First-principles data

Task: estimate the DFT (LDA) result for ordered Al$_{0.5}$Ga$_{0.5}$N (P4/mmm) (remark: doubtful: it includes the strain energy of another functional's geometry).
Answer: ΔH$_{mix}$ relative to AlN (Fm$\bar{3}$m) and GaN (Fm$\bar{3}$m) 36.31 meV atom⁻¹